First-principles data

We ran RPBE on a (001) film of HfO2 (about 8 Å thick) and found that its electron affinity is 1.91 eV.